First-principles data

crystal; symmetry; case; theory; remark; mean distance from the Ge site to its first shell of neighbours [Å]
monoclinic Al8C3Ge3; C2/m; -; PBEsol; -; 2.526
monoclinic GeTe3O; Cm; -; rev-vdW-DF2; -; 2.754
trigonal zinc germanium dinitride; P3m1; using the ZnSiN2 cell parameters; PBE; doubtful; 1.755
monoclinic Ge4N4SO; Cm; -; PBE; -; 1.847